Calculated properties

Se1 V2 in P4/nmm, #129, at the lattice parameters of V2Te by HSE06+D3(BJ) -> calculated electronic band gap 0.00 eV
Cd1 N1 S3 in R-3, #148 by r2SCAN -> calculated electronic band gap 0.00 eV